HSE03 run on MgCd2SSe2 [Cmc21], (100) surface, 6.3 Å film finished: calculated minimum direct energy gap = 2.989 eV
DFT (r2SCAN) run on tetragonal scheelite BiVO4 [I41/a] finished: calculated minimum direct energy gap = 2.492 eV
AM05 run on (010) CsBC2F8 surface [P2_1/m], 11.3 Å thin film finished: calculated minimum direct energy gap = 6.447 eV
MS-B86bl run on Sc2InN3 [P4/nmm] finished: calculated minimum direct energy gap = 0.555 eV